DFT results

compound	space group	system	method	remark	result
TlAg2NaSe2	P-3m1, No. 164	-	PBEsol	-	C44 14.40 GPa; Poisson's ratio from the Hill-averaged bulk and shear moduli 0.324; longitudinal sound velocity vl (polycrystalline) 2.846 km/s; S-wave velocity of the polycrystalline material 1.452 km/s; θD from elastic constants 169.3 K
SrGeP2O8	C2/m	Si substituting for P, 1 in 8	HLE16	-	theoretical widest band gap in the vicinity of the Fermi level 4.141 eV; theoretical HOMO-LUMO energy gap ΔEHL 0.692 eV
Ni8Rh4WNb3	I4/mmm, No. 139	-	PBEsol	-	theoretical Eg 0.00 eV
MgSrO2	P3121, No. 152	-	HSEsol	-	volume per atom 14.9 Å^3/atom
Sn4Ge3Si5	Pmm2	neutral Ge vacancy (site 2 of 3), 24-atom cell	r2SCAN	-	average outward movement of the atoms coordinating the defect site -0.477 Å; largest displacement of a host atom 1.957 Å
Ag3ZnAl6	P-3m1	neutral Al-on-Ag antisite (site 2 of 2), 40-atom cell	SCAN+rVV10	-	electronic DOS in a window of about ±0.4 eV centered on the Fermi energy 0.318 states/eV per atom
SnZnSc	Pnma, No. 62	-	LDA	-	electronic DOS in a window of about ±0.4 eV centered on the Fermi energy 0.540 states/eV per atom
(1 1 0) chalcopyrite InAgSe2 surface	-	film thickness 10.7 Å	WC	doubtful: it includes the strain energy of another functional's geometry	γ_surf 0.32 J/m^2
MnFe2Ni	P3m1	(11-20) surface, 7.3 Å film	r²SCAN+rVV10	-	electronic DOS in a window of about ±0.2 eV centered on the Fermi energy 0.755 states/eV per atom; spin polarisation in the vicinity of the Fermi level -57.02 %; maximum local spin moment 4.209 μ_B
ScGeBiTe4	R3m, No. 160	two-dimensional crystal, layer number N = 1	HSE06	-	theoretical Eg 1.28 eV
(1 1 0) Ba4P2O surface	Cmce, No. 64	film thickness 6.5 Å	PBEsol	-	ionisation energy 2.51 eV
Ca4Pt2Pd	-	(0001) film, about 8 Å thick (on the ordered crystal's own axes), with Mg for the outermost Ca	PBEsol	-	work function 3.56 eV
Co4Rh	I4/mmm, No. 139	-	r2SCAN	-	C13 175.5 GPa; C33 251.7 GPa; C44 155.7 GPa; maximum local spin moment 2.050 μ_B; Poisson's ratio from the Hill-averaged bulk and shear moduli 0.292; longitudinal sound velocity vl (polycrystalline) 5.938 km/s
CaIn2SnTe4	P2/m	-	optB86b-vdW	-	electronic DOS in a window of about ±0.4 eV centered on the Fermi energy 0.455 states/eV per atom
1T'-TaTe2	-	Se substitutional on Te (site 3 of 3), 1 out of 18	vdW-DF-cx	-	electronic DOS in a window of about ±0.4 eV centered on the Fermi energy 0.400 states/eV per atom
La4SSe5	Immm, No. 71	-	PBEsol	-	volume per atom 30.3 Å^3/atom